Simulation summary

Within optB88-vdW//rev-vdW-DF2, adsorbed HCHO on Si–Ti-terminated C54-TiSi2(131) (lattice constants ordered a < b < c) (remark: the same calculation in rev-vdW-DF2 missed its lab check) is found to have an adsorption energy (negative if bound) of -2.35 eV and a formation energy (against CH4(g), H2O(g) and H2(g)) of -0.08 eV.